Calculated properties

With HSE06 on r2SCAN geometries, we obtain for an ordered alloy with Cd on 1 of 8 Al sites in AlN (P6_3mc) (WZ structure, P3m1 Al7CdN8 cell, charge state q = 0, (10-10)[-12-10] shear loading, other σij = 0) (remark: on a coarse k-mesh that may miss the band edges) a bandgap between the highest occupied and lowest unoccupied states at the maximum of the r2SCAN stress–strain curve (zero if the guest species contributes free carriers) of 0.00 eV.
Calculations on cubic GaAs (F-43m) (under uniaxial strain perpendicular to (110), in-plane lattice parameters fixed) with HSE06 on r2SCAN geometries (remark: on a coarse k-mesh that may miss the band edges) yield an Eg at σ_max(r2SCAN) of 0.46 eV.
With r²SCAN, we obtain for an ordered alloy with Sn on 1 of 16 Si sites in Si (Fd-3m) (F-43m Si15Sn cell, zero net charge, (111)[11-2] shear deformation with all other strains free to relax) (remark: on a coarse k-mesh that may miss the band edges) a bandgap between the highest occupied and lowest unoccupied states at the maximum of the r2SCAN stress–strain curve (zero if the guest species contributes free carriers) of 0.00 eV.
With HSE06 on r2SCAN geometries, we obtain for an ordered alloy with Si on 1 of 8 Ge sites in Ge (Fd-3m) (P-43m Ge7Si cell, zero net charge, (111)[11-2] shear deformation with all other strains free to relax) (remark: on a coarse k-mesh that may miss the band edges) a bandgap between the highest occupied and lowest unoccupied states at the maximum of the r2SCAN stress–strain curve (zero if the guest species contributes free carriers) of 0.00 eV.